Computed values

r2SCAN gives LaZn2Si2 in No. 129 a formation energy of -0.44 eV/atom. r2SCAN predicts that Y3Mg3PtCuAu in P-6 has a formation energy of -0.66 eV/atom. r2SCAN gives LiLa3B2O8 in No. 164 a formation energy of -3.26 eV/atom. r²SCAN+rVV10 predicts that ZrOF2 (zirconyl fluoride) in No. 29 has a formation energy of -3.93 eV/atom. r2SCAN predicts that K2HfH6 in No. 189 has a formation energy of -0.43 eV/atom. r2SCAN predicts that Sc2ZrAgN in P4/mmm has a formation energy of -0.94 eV/atom. r²SCAN+U gives TlMgUCl6 in No. 163 a formation energy of -1.97 eV/atom. r2SCAN gives LaGa2Al in No. 12 a formation energy of -0.67 eV/atom. r2SCAN predicts that Ba8Pd2PtIn in No. 10 has a formation energy of -0.45 eV/atom. r²SCAN+rVV10 gives TlSb3F18 in No. 147 a formation energy of -2.39 eV/atom. r²SCAN+rVV10 predicts that IrOF2 in No. 29 has a formation energy of -1.33 eV/atom. r²SCAN+rVV10 predicts that MgBr2·H2O in Pnma has a formation energy of -1.44 eV/atom. r²SCAN+rVV10 predicts that C9H9N5O in No. 2 has a formation energy of -0.06 eV/atom. r²SCAN+rVV10 gives Cs2CaCuCl6 in No. 139 a formation energy of -2.05 eV/atom. r²SCAN+U gives PaPuO4 in No. 141 a formation energy of -3.95 eV/atom. r2SCAN predicts that HfNbSi2 in No. 26 has a formation energy of -0.72 eV/atom. r²SCAN+rVV10 gives YAgSn2Se4 in No. 10 a formation energy of -0.87 eV/atom. r²SCAN+rVV10 gives Tl3PaU3Te8 in No. 166 a formation energy of -0.85 eV/atom. r2SCAN predicts that LiAg2NpS4 in No. 10 has a formation energy of -0.98 eV/atom. r2SCAN gives Sc4Ru3Ga in No. 166 a formation energy of -0.65 eV/atom. r2SCAN predicts that La2Ni2Al in No. 127 has a formation energy of -0.35 eV/atom. r2SCAN gives Y3CF3 in No. 148 a formation energy of -2.70 eV/atom. r²SCAN+rVV10 gives Rh3Au2Bi8 in No. 65 a formation energy of -0.02 eV/atom. r²SCAN+U gives Ac3WO7 in No. 63 a formation energy of -3.30 eV/atom. r²SCAN+rVV10 gives LaH2I in P-3m1 a formation energy of -1.12 eV/atom. r²SCAN+rVV10 predicts that Ta2MoTe2S4 in No. 156 has a formation energy of -0.88 eV/atom. r2SCAN gives V3Mn2Co in P4/mmm a formation energy of -0.15 eV/atom. r2SCAN gives LaCo2PN in No. 63 a formation energy of -0.86 eV/atom. r2SCAN predicts that Mg14CuAl in No. 187 has a formation energy of 0.03 eV/atom. r2SCAN gives Mg2PtZn6 in No. 164 a formation energy of -0.25 eV/atom. r2SCAN predicts that Sc2Ni9Al in No. 123 has a formation energy of -0.38 eV/atom. r²SCAN+U predicts that Cs3TlPu2Cl9 in C2/m has a formation energy of -2.20 eV/atom.